BN in Fmm2, +1.5% biaxial strain in the (010) plane; LDA; strain energy E<sub>s</sub>: 12.49 meV/atom; mean in-plane stress (negative in compression): 16.15 GPa
Na<sub>2</sub>CoSnO<sub>4</sub> in C2/m, #12, -1% equibiaxial strain in (001); PET-OMat-S (machine-learned potential); strain energy E<sub>s</sub>: 1.413 meV/atom; mean in-plane stress (negative in compression): -1.977 GPa
ordered Sn<sub>0.5</sub>Ge<sub>0.25</sub>Si<sub>0.25</sub>O<sub>2</sub> in Pmmm, #47, uniaxial strain ε = -1.6% along [100]; MACE-MPA-0 (machine-learned potential); strain energy E<sub>s</sub>: 2.663 meV/atom; longitudinal stress in uniaxial tension (+) or compression (−): -4.972 GPa
ordered Cd<sub>0.5</sub>Zn<sub>0.5</sub>Te in R3m, #160, -0.75% equibiaxial strain in (0001); LDA; strain energy E<sub>s</sub>: 0.945 meV/atom; mean in-plane stress (negative in compression): -0.681 GPa
InAlO3 in Cm, -3% biaxial strain in the (001) plane; revPBE+D3; strain energy E<sub>s</sub>: 10.97 meV/atom; mean in-plane stress (negative in compression): -4.880 GPa
ordered ScTa<sub>0.5</sub>Nb<sub>0.5</sub>O<sub>4</sub> in P2, #3, uniaxially strained by -2.25% along [001], zero transverse strain; PBEsol; strain energy E<sub>s</sub>: 6.122 meV/atom; longitudinal stress in uniaxial tension (+) or compression (−): -6.980 GPa
InAlPAs in Pm, +3% uniaxial strain along [010], other dimensions held; PET-OMAD-S+D3(BJ) (machine-learned potential); strain energy E<sub>s</sub>: 7.492 meV/atom; longitudinal stress in uniaxial tension (+) or compression (−): 3.376 GPa
ordered In<sub>0.5</sub>Ga<sub>0.5</sub>Se<sub>0.5</sub>Te<sub>0.5</sub> in R3m, #160, -3% equibiaxial strain in (0001); r2SCAN+D3(BJ); strain energy E<sub>s</sub>: 15.77 meV/atom; mean in-plane stress (negative in compression): -2.860 GPa
β-CuCl, (0001) plane strained biaxially by +3%, remaining dimensions unchanged; PBE; strain energy E<sub>s</sub>: 8.348 meV/atom; mean in-plane stress (negative in compression): 2.748 GPa
zinc-blende InAs, +3% equibiaxial strain in (110); GFN1-xTB (tight binding); strain energy E<sub>s</sub>: 11.57 meV/atom; mean in-plane stress (negative in compression): 2.271 GPa
CoNi<sub>4</sub>Si<sub>10</sub> in Immm, #71, +2% equibiaxial strain in (010); PBEsol; strain energy E<sub>s</sub>: 5.887 meV/atom; mean in-plane stress (negative in compression): 3.583 GPa
Cd2Zn2S3Se in R3m, +3% uniaxial strain along [0001]; PBEsol; strain energy E<sub>s</sub>: 5.682 meV/atom; longitudinal stress in uniaxial tension (+) or compression (−): 2.859 GPa
CSi<sub>9</sub> in I-4, #82, +1.5% shear, axes [100] and [001]; PET-MAD-S 1.6 (machine-learned potential); strain energy E<sub>s</sub>: 1.106 meV/atom; shear stress: 1.316 GPa
YRh<sub>3</sub>C in Pm-3m, #221, uniaxial strain ε = +3% along [111]; LDA; strain energy E<sub>s</sub>: 8.888 meV/atom; longitudinal stress in uniaxial tension (+) or compression (−): 6.754 GPa
ordered Mg<sub>0.5</sub>Zn<sub>0.5</sub>O in P4/mmm, #123, uniaxially strained by -2.4% along [110], zero transverse strain; vdW-DF-cx; strain energy E<sub>s</sub>: 5.031 meV/atom; longitudinal stress in uniaxial tension (+) or compression (−): -7.424 GPa
VNbN<sub>2</sub> in P-6m2, #187, +3% equibiaxial strain in (11-20); PET-OMat-S (machine-learned potential); strain energy E<sub>s</sub>: 30.03 meV/atom; mean in-plane stress (negative in compression): 15.62 GPa